Calculated properties

LaAsIn2O6 (space group P-3m1) | DFT-PBEsol | hole effective mass (harmonic mean over directions): 2.190 m0
Sb$_{2}$Se$_{3}$ (space group Pnma) | DFT (LDA) | hole effective mass (harmonic mean over directions): 0.389 m0